DFT results

r2SCAN+rVV10//rev-vdW-DF2 predicts that the reaction SiN(CH3)2* → N(CH3)2* + Si* on Si-terminated IrSi(011) (axes b < a < c) (remark: the same calculation in rev-vdW-DF2 missed its lab check) has an Ea from the adsorbed reactant of 0.23 eV.

harmonic transition-state theory on r2SCAN+rVV10//rev-vdW-DF2 predicts that the reaction SiCl3N(CH3)2* → N(CH3)2* + SiCl3* on Si-terminated Mo5Si3(110) (remark: the same calculation in rev-vdW-DF2 missed its lab check on barriers; only an estimate, as no saddle converged; further bonds break past the saddle) has a log10 of the rate constant of the forward reaction in s⁻¹ at 200 °C of 5.2, a log10 of the rate constant of the forward reaction in s⁻¹ at 300 °C of 6.2, a log10 of the rate constant of the forward reaction in s⁻¹ at 400 °C of 7.0, a log10 of the site-normalized backward rate constant in s⁻¹ at unit coverages, 300 °C of -3.7 and a log10 γ at 300 °C, γ = reaction probability per gas-surface collision of -6.2.

DFT-r2SCAN gives the Mo-terminated A15 Mo3Si(001) / 4 atomic planes of hcp Ru(0001) / Mo-terminated A15 Mo3Si(001) junction (stacking sequence from the bottom, 4:15:4 surface-cell match, coherency strain at most 1.4%, relative azimuthal rotation of close-packed rows between neighbours 14° then 14°) (remark: an idealized interface) a net Bader charge per unit area on the bottom Mo3Si layer of 2.3 e/nm², a net Bader charge per unit area of the Ru of -4.6 e/nm² and a net Bader charge per unit area on the top Mo3Si of 2.3 e/nm².

r2SCAN + Boltzmann transport gives pristine, atomically flat bcc W(100) (surface cell area 161 Å²) (remark: this method missed its lab check; the bare face reconstructs in this cell) a fraction of drift momentum lost in surface scattering, 1 - p (0 if specular) of 0.427, a thickness-normalized surface resistivity contribution, Δρ·t per surface, thick film of 8.30 μΩ cm nm, a diffuse scattering fraction 1 - p before relaxation (0 for specular scattering) of 0.606 and a surface-scattering contribution to the resistivity–thickness product per surface, thick-film limit, for fully diffuse scattering (p = 0) of 19.45 μΩ cm nm.

PBEsol on HSE06 geometries predicts that Fe replacing Ga (Fe_Ga) in InGaZnO4 (space group No. 10) (Ga and Zn ordered in rows, charge 0, spin 5/2, about Cs symmetry, nucleus: Ga with 5 O at 1.87 to 2.17 Å, 3.31 Å from the atom with the most spin, mean of 2 alike) (remark: the isotropic part lacks core polarization) has a Fermi contact term for ⁶⁹Ga of 11.9 MHz and a dipolar hyperfine coupling T(⁶⁹Ga) (A∥ = A_iso + 2T) of 0.91 MHz.

r2SCAN-D4//ωB97X-D3(BJ) gives the gas-phase dissociative electron attachment e⁻ + Zr(OEt)4 → Zr(OEt)3 + OEt⁻ (remark: not checked against measurements) a 0 K thermochemical limit for the reaction of 3.09 eV.

HSE06 on r2SCAN+rVV10 geometries predicts that α-PbO2-type TiO2 with 2 Sc for Ti and 1 Mo for Ti in 8 formula units (lowest arrangement found, stress-free) (remark: the same calculation in r2SCAN+rVV10 missed its lab check; these methods wrongly put other TiO2 phases below rutile; the α-PbO2-type cell's phonons weren't tested) has an energy relative to rutile of -25.2 meV per formula unit.

r2SCAN+rVV10 with HSE06 band edges predicts that Rh replacing Sn (Rh_Sn) in α-SnO (under the most favourable growth conditions for the dopant, Δμ_Rh = -1.33 eV and Δμ_Sn = 0 eV relative to the elemental phases) (remark: an unsure finite-size correction; not checked against measurements) has a formation energy in the 0 charge state with the Fermi level at the valence band maximum of 4.20 eV, a formation energy in the -1 charge state with the Fermi level at the valence band maximum of 4.39 eV and an E_form (EF at midgap) of 4.20 eV.

a collision-limit estimate on CCSD(T)//PBE0-D3(BJ) predicts that the gas-phase reaction Hf(OMe)3(OEt) → Hf(OMe)2(OEt) + OMe (remark: not checked against measurements) has a log10(k∞,max/s⁻¹) at 200 °C of -34.9, a log10(k∞,max/s⁻¹) at 300 °C of -25.3 and a log10(k∞,max/s⁻¹) at 400 °C of -18.5.

PBEsol + Boltzmann transport with a constant mean free path gives YRe4Si2 (space group No. 136) (r2SCAN-optimized geometry) (remark: the same calculation in r2SCAN missed its lab check; so anisotropic that a polycrystal's value can lie far from the mean) an apparent carrier concentration from the magnitude of the mean Hall coefficient at 295 K of 26.2 ×10²² cm⁻³ and a Hall-effect mobility at 295 K per nm of carrier mean free path of 0.158 cm2/V·s.

RPBE//rev-vdW-DF2 gives the reaction Ru(dmpd)2* + H* → Ru(dmpd)* + Hdmpd* on Ru(0001) precovered with 5.0 H per nm² (1.59 nm² cell, Hdmpd: 2,4-dimethyl-1,3-pentadiene, dmpd: 2,4-dimethylpentadienyl) (remark: the search may have missed a lower arrangement of the layer; the barrier may be too low, as DFT didn't follow the whole path; DFT didn't follow the whole path) an Ea relative to separately adsorbed reactants of 1.54 eV.

rev-vdW-DF2 gives the band of the antisymmetric deformation of SiH3 bonded to Si (2 modes per cell) at the reacting site after the step Si2H6(g) → Si2H5* + H* (at two bonded surface atoms (bare Ge and bare Ge)) on otherwise hydrogen-terminated Ge(110) surface (slab model with a cell area of 1.4 nm²) (remark: the product may have lower forms) an intensity-weighted centroid of the harmonic frequencies of 904 cm⁻¹.